Simulation summary

compound  system  method  remark  E_B(In 3d) − ⟨E_B(In 3d, defect-free film)⟩ [eV]
low-density amorphous InGaZnO₄ (4.75 g/cm³)  In atom (neighbours O at 2.03, 2.12 and 2.16 Å; H at 1.71 Å; nearest metal Zn at 3.03 Å; 1.71 Å from the defect) at an O vacancy holding two H (charge +2; as one H on metal and a hydroxyl; the missing O was bonded to 2 In and 1 Zn; nearest metals In at 2.0 Å, Zn at 2.5 Å, Zn at 2.8 Å, Zn at 3.7 Å and Ga at 4.0 Å)  HSE06 ΔSCF on r²SCAN geometries  not checked against measurements; a learned potential made the glass; includes a lasting rearrangement of the glass; without the cell's charged background, about 0.2 eV higher per unit of positive charge  0.22